{"compound": "BaCaTe4", "space_group": "P4/nbm", "system": "Ca vacancy, in the growth that favours it most", "method": "r2SCAN+rVV10 with HSE06 band edges", "remark": "further charges may be stable", "charge-state -2 formation energy (EF at the VB maximum) [eV]": 0.82}
{"compound": "(130)-oriented Cu3Sn surface", "space_group": "Cmcm, #63", "system": "terminated by half a plane of Sn over 2 Cu, Cu, Cu and 2 Cu", "method": "DFT (r2SCAN)", "Δz of surface Sn (positive away from the slab center) [Å]": -0.06}
{"compound": "InGaZnO4", "space_group": "P2/m, #10", "system": "W-on-In substitution, ordered mixed crystal", "method": "PBE0", "charge-state transition level (+/2+) referenced to the VBM [eV]": 2.97}
{"compound": "(201)-oriented Mg2Te3O8 surface", "space_group": "C2/c, #15", "system": "terminated by Te (out of MgTe) over O, O, O, O, Mg (out of MgTe), Te, MgTe, O, O, O, O, O, O, O, O, MgTe and Te, from the bulk band edges", "method": "DFT (r2SCAN)", "E_vac − E_CBM [eV]": 2.5}
{"compound": "HfZrO4", "system": "Cu migration by the interstitial mechanism, ordered ferroelectric, charge +1", "method": "RPA+ on r2SCAN's orbitals", "remark": "this method missed its lab check", "Em along [1 0 0] [eV]": 1.13}
{"compound": "Zn3InGaO6", "space_group": "R3m, #160", "system": "Mg-on-Ga substitution", "method": "r2SCAN with HSE06 band edges", "remark": "further charges may be stable", "acceptor ionization energy (−/0) [eV]": 0.51, "charge-state transition level (−/0) under the CBM [eV]": 2.28}
{"compound": "C14H13N5O5", "space_group": "P-1", "system": "F on O's site, site 2i at 0.34 0.68 0.61, in equilibrium with the phases into which the crystal would decompose", "method": "r2SCAN+rVV10 with HSE06 band edges", "remark": "further charges may be stable", "formation energy (EF = Eg/2) [eV]": 1.40}
{"compound": "Sr2FeMoO6", "space_group": "I4/m", "system": "(100) surface, ending in half a plane of O over half a plane of O and Sr2FeMoO2", "method": "DFT (r2SCAN)", "mean in-plane tensile surface stress [N/m]": 0.4}
{"compound": "ordered Mg0.25Zn0.75Se", "space_group": "I-42m, #121", "system": "Zn on the Se site", "method": "r2SCAN with HSE06 band edges", "spectral width of the emission at T = 300 K (h⁺ capture, initial q = +1) [eV]": 0.43}
{"compound": "LiGa(NH2)4", "space_group": "P2_1/c, #14", "method": "r2SCAN+rVV10", "volume [Å3/atom]": 8}
{"compound": "α-GaPO4", "system": "H interstitial", "method": "r2SCAN with HSE06 band edges", "charge-state transition level (−/+) referenced to the VBM [eV]": 4.45, "charge-state transition level (−/+) under the CBM [eV]": 2.23}
{"compound": "CaSe2O5", "space_group": "Pbca, #61", "system": "Ca self-interstitial", "method": "r2SCAN with HSE06 band edges", "remark": "further charges may be stable", "zero-phonon line (ZPL) for hole capture at q = 0 [eV]": 2.58, "lattice relaxation energy for hole capture by the 0 charge state [eV]": 1.61, "mean phonon energy ħω for hole capture at q = 0 [meV]": 34, "classical activation barrier to radiationless hole capture at a centre of charge 0 [eV]": 0.15, "emission maximum assuming radiative hole capture by a center of charge 0 [eV]": 0.98, "spectral width of the emission at T = 300 K (h⁺ capture, initial q = 0) [eV]": 0.72}
{"compound": "zinc-blende Si0.5Ge0.5", "system": "vacancy–H defect pair (V_Ge–H_i), ordered mixed crystal", "method": "hybrid DFT (HSE06)", "remark": "v_Ge–H_i(-2) can rearrange into a lower defect; v_Ge(-1) can rearrange into a lower defect", "binding energy (isolated defects minus complex) for (V_Ge–H_i)^2- from V_Ge^- + H_i^- [eV]": 1.87}
{"compound": "4H-SiC", "system": "Mg-on-Si substitution adjacent to a vanadium-on-Si substitution", "method": "hybrid DFT (HSE06)", "spin magnetic moment in the +1 charge state [μ_B]": 2, "spin magnetic moment in the 0 charge state [μ_B]": 1, "spin magnetic moment in the -1 charge state [μ_B]": 0, "spin magnetic moment in the -2 charge state [μ_B]": 1}
{"compound": "SnVO2", "space_group": "C2/m, #12", "method": "r2SCAN+U", "magnetic moment per atom [Bohr magnetons per atom]": 0.0}
{"compound": "CuSbS3", "space_group": "R-3, #148", "system": "S monovacancy", "method": "r2SCAN+rVV10 with HSE06 band edges", "zero-phonon line (ZPL) for hole capture at q = +1 [eV]": 0.45, "lattice relaxation energy for hole capture by the +1 charge state [eV]": 0.16, "mean phonon energy ħω for hole capture at q = +1 [meV]": 20, "lower-bound Huang-Rhys factor for capture of a hole by the defect with charge +1": 8.2, "classical activation barrier to radiationless hole capture at a centre of charge +1 [eV]": 0.13, "emission maximum assuming radiative hole capture by a center of charge +1 [eV]": 0.29}
{"compound": "β-CdP2", "space_group": "P4_32_12, #96", "system": "self-trapped hole (STH)", "method": "DFT (r2SCAN)", "remark": "no self-trapped carrier was found", "stabilisation energy of the self-trapped state [eV]": 0.00}
{"compound": "(10-10)-oriented Dy3CoAlS7 surface", "space_group": "P6_3, #173", "system": "terminated by half a plane of Co over S, S, S, Dy, Dy, S, AlS, Dy, S, S, S, S, Dy, AlS, S, Dy, Dy, S, S, S and 2 Co", "method": "DFT (r2SCAN)", "remark": "4f moments left out", "local magnetic moment of the topmost Co atoms [μ_B]": 2.14}
{"compound": "SrSiN2", "space_group": "P2_1/c, #14", "system": "Sr monovacancy, in the growth environment that most promotes this defect", "method": "r2SCAN with HSE06 band edges", "formation energy (EF = Eg/2) [eV]": 1.62}
{"compound": "Ta4Co5As5", "space_group": "I-4", "system": "As vacancy, site 2c at 0 0.5 0.25", "method": "r2SCAN with HSE06 band edges", "remark": "further charges may be stable", "zero-phonon line (ZPL) for hole capture at q = 0 [eV]": 1.18, "lattice relaxation energy for hole capture by the 0 charge state [eV]": 0.08, "emission maximum assuming radiative hole capture by a center of charge 0 [eV]": 1.11, "spectral width of the emission at T = 300 K (h⁺ capture, initial q = 0) [eV]": 0.15}
{"compound": "(110)-oriented SrMgF4 surface", "space_group": "Cmc2_1, #36", "system": "terminated by F over Sr", "method": "DFT (r2SCAN)", "occupied surface-state energy relative to the VBM [eV]": 0.53, "mean in-plane tensile surface stress [N/m]": 0.3}
{"compound": "(112)-oriented scheelite-type LiScF4 surface", "system": "terminated by F over F and F, from the bulk band edges", "method": "DFT (r2SCAN)", "E_vac − E_CBM [eV]": 2.6}
{"compound": "NASICON-type BaZr4(PO4)6", "system": "O monovacancy, Wyckoff position 18f (-0.02, 0.18, 0.8), at the chemical potential limit most favorable to the defect", "method": "r2SCAN with HSE06 band edges", "formation energy (EF = Eg/2) [eV]": 1.40}
{"compound": "2H-AgCoO2", "space_group": "P63/mmc", "method": "r2SCAN+U", "distance between the nearest cobalt and oxygen atoms [Å]": 1.91, "distance between the nearest silver and oxygen atoms [Å]": 2.10}
{"compound": "bulk 2H-WS2", "space_group": "P6_3/mmc, #194", "system": "diffusion of interstitial Pd, q = 0", "method": "hybrid DFT (HSE06)", "energy barrier for migration within the (0 0 1) plane [eV]": 0.59}
{"compound": "Ca3Ag4In2", "space_group": "C2/m, #12", "method": "DFT (r2SCAN)", "volume [Å3/atom]": 25}
{"compound": "ZnSe", "system": "Zn monovacancy", "method": "hybrid DFT (HSE06)", "remark": "the host may rearrange around v_Zn(+1)", "charge-state transition level (0/+) referenced to the VBM [eV]": 0.05, "donor ionization energy (0/+) [eV]": 2.36}
{"compound": "(101)-oriented Cd2Zn2Te3Se surface", "space_group": "C2, #5", "system": "terminated by Cd2Zn2Te3Se over Cd2Zn2Te3Se, from the bulk band edges", "method": "hybrid DFT (HSE06)", "IP [eV]": 5.8}
{"compound": "MgInAlSe4", "space_group": "I-4", "system": "neutral Mg vacancy, Mg-rich", "method": "r2SCAN+rVV10", "ΔEf [eV]": 5.1}
{"compound": "diamond cubic Si", "space_group": "Fd-3m", "system": "Cd on Si's site, in the growth that favours it most", "method": "r2SCAN with HSE06 band edges", "remark": "further charges may be stable", "charge-state -1 formation energy (EF at the VB maximum) [eV]": 3.20, "charge-state -2 formation energy (EF at the VB maximum) [eV]": 4.34}
{"compound": "(100)-oriented Pd2ZrGa surface", "space_group": "Fm-3m, #225", "system": "terminated by half a plane of ZrGa over 2 Pd", "method": "DFT (r2SCAN)", "mean surface excess energy per unit area [J/m^2]": 1.80, "azimuthally averaged mean surface stress (tensile > 0) [N/m]": 2.7}
{"compound": "wurtzstannite Cu2ZnSnS4", "system": "Sn on the Zn site, in the growth environment that most promotes this defect", "method": "r2SCAN with HSE06 band edges", "remark": "further charges may be stable", "formation energy (EF = Eg/2) [eV]": 1.19}